Q: What does optB88-vdW//rev-vdW-DF2 give for C₂H₂ surface species on a Ni₂Al₃(10-11) slab with aluminum termination (remark: the same calculation in rev-vdW-DF2 missed its lab check on binding energies)?
A: The harmonic free energy of adsorption at 10 Pa (200 °C) is -1.70 eV, the harmonic free energy of adsorption at 10 Pa (300 °C) is -1.44 eV and the harmonic free energy of adsorption at 10 Pa (400 °C) is -1.18 eV.

Q: What does rev-vdW-DF2 give for CH₃CHCHC(CH₃)O adsorbed on θ-CuAl₂(101) (Al/Cu-terminated) (remark: this method missed its lab check on binding energies)?
A: The harmonic free energy of adsorption at 10 Pa (200 °C) is -0.36 eV, the harmonic free energy of adsorption at 10 Pa (300 °C) is -0.07 eV and the harmonic free energy of adsorption at 10 Pa (400 °C) is 0.22 eV.